DFT results

compound, system, theory, distance from Mg to each of its 4th through 6th closest Si neighbors [angstrom], Mg–Si stretching force constant for the 4th to 6th nearest Si atoms [eV/Å²]
4H-SiC, "point defect Mg_i, 4H polytype, charge +2", r2SCAN, 2.47, 6.5